DFT results

We ran r2SCAN+rVV10 on monoclinic W2AgSbO8 (C2/m) and found that its density-of-states mass of the electrons is 7.80 mₑ, its density-of-states mass of the holes is 2.39 mₑ, its electrons' least distance to the next band, among the states near their edge is 0.08 eV, its electron mass in the lightest direction is 6.25 mₑ, its electron mass in the heaviest direction is 8.96 mₑ and its distance from the electrons' edge to the other spin's is 0.00 eV.